When orthorhombic B₂O₃ [Fdd2] is calculated with r2SCAN+rVV10, the bulk modulus is 18 GPa. Measurements on B2O3 (amorphous) find a bulk modulus of 12.83 GPa (adiabatic, from measured elastic constants, Brillouin scattering).
We ran r²SCAN on monoclinic NiCrVO₅ [C2/c] and found that its bulk modulus is 149 GPa.
When triclinic BaSb₂F₁₂ [P1̄] is calculated with r2SCAN+rVV10, the bulk modulus is 28 GPa.
When Mn4SiB2 [Cmmm] is calculated with r²SCAN, the bulk modulus is 118 GPa.
When monoclinic NaCa₂Ni₂O₆ [C2/c] is calculated with r2SCAN+U, the bulk modulus is 124 GPa.
We ran r2SCAN+U on MnScAlO4 [R3m] and found that its bulk modulus is 179 GPa.
We ran r2SCAN+U+rVV10 on rhombohedral Ni₆O₅F₂ [R3̄m] and found that its bulk modulus is 111 GPa.
When MgGe2As2 [I41/amd] is calculated with r²SCAN, the bulk modulus is 59 GPa.
When monoclinic Ba₆Si₂OS [P2₁/c] is calculated with r2SCAN+rVV10, the bulk modulus is 36 GPa.
We ran r2SCAN+U on monoclinic AlWO₄ [C2/m] and found that its bulk modulus is 265 GPa.
We ran r2SCAN+U on Co3AsO6 [R3] and found that its bulk modulus is 197 GPa.
When tetragonal Zr₂Ta₈Mn₉ [I4/mmm] is calculated with r²SCAN, the bulk modulus is 185 GPa.
We ran r2SCAN+rVV10 on trigonal Pb₂Sb [P3̄m1] (spin-unpolarized) and found that its bulk modulus is 42 GPa.
When Na2SnIrO6 [P21/c] is calculated with r²SCAN, the bulk modulus is 142 GPa.
When rhombohedral Li₂GeIrO₆ [R3] is calculated with r²SCAN, the bulk modulus is 95 GPa.
When rhombohedral Sb₂As₂Se₃ [R3̄m] is calculated with r2SCAN+D4, the bulk modulus is 36 GPa.